Calculated properties

[DFT (r2SCAN)] double perovskite Sr2CaWO6 (P21/c, No. 14): formation energy = -3.07 eV per atom
[HSE06+D3] PbZrS3 (Pnma, No. 62): formation energy = -1.31 eV per atom
[DFT (r2SCAN)] MgZr3N (Pm-3m, No. 221): formation energy = -0.80 eV per atom
[DFT (r2SCAN)] BaSm2O4 (Pnma, No. 62): formation energy = -3.48 eV per atom
[DFT (r2SCAN)] Ti2ON (R-3m): formation energy = -2.33 eV per atom
[hybrid DFT (HSE06)] La2AgP2O (C2/m, No. 12): formation energy = -1.82 eV per atom
[DFT (r2SCAN)] Sc2InO (Cmcm): formation energy = -1.88 eV per atom
[r2SCAN+rVV10] Sc2OsPb (P4/mmm, No. 123): formation energy = -0.52 eV per atom
[DFT (PBEsol)] BaAuSb (P63/mmc, No. 194): formation energy = -0.93 eV per atom
[DFT (r2SCAN)] Hf5ZnSb2 (I4/mcm, No. 140): formation energy = -0.50 eV per atom
[DFT (r2SCAN)] NaYIrO4 (P21/c, No. 14): formation energy = -2.02 eV per atom
[DFT (r2SCAN)] Hf3O3N2 (Cmcm): formation energy = -2.96 eV per atom
[DFT (r2SCAN)] CoCu3Al4 (P4/mmm, No. 123): formation energy = -0.30 eV per atom
[DFT (r2SCAN)] CdWN2 (P63/mmc, No. 194): formation energy = -0.18 eV per atom
[DFT (r2SCAN)] FeSiB (Cmcm, No. 63): formation energy = 0.06 eV per atom
[r2SCAN+U] Zn3CoFe8O16 (P-4m2, No. 115): formation energy = -1.68 eV per atom